First-principles data

K3TaO8 in I-42m, #121 was studied in DFT-r2SCAN, where its bulk modulus K equals 38 GPa.